Ruddlesden-Popper Mn₂Sr₃O₇
functional: r2SCAN
calculated E_g^dir: 1.14 eV

rhombohedral ZrMgO₃ (R3c, rhombohedral)
functional: HSE06 (on a learned potential's structures, which DFT didn't relax again where its forces were small, with any size correction from that potential's own relaxations, and in HSE06's lattice)
HSE06 hydrogen interstitial migration energy for three-dimensional diffusion: 0.729 eV

Ba2YNiPO3 (P4/nmm)
functional: r2SCAN
net magnetic moment μ: 0.00 μ_B/atom

rhombohedral Fe₃O₈ (R3̄m, rhombohedral)
functional: r2SCAN
remark: the magnetic order is undecided
net magnetic moment μ: 0.50 μ_B/atom

monoclinic Hg₃SeS₂ (C2, monoclinic)
functional: HSE06
calculated E_g^dir: 1.80 eV
calculated E_g^SOC: 1.78 eV

Th4PdAg (I422)
functional: r2SCAN+rVV10
bulk modulus K: 84 GPa

orthorhombic MnTi₂Hf (Immm, orthorhombic)
functional: r2SCAN
ΔH_f: -0.06 eV per atom

orthorhombic InAsSe (Pnma, orthorhombic)
functional: r2SCAN
net magnetic moment μ: 0.00 μ_B/atom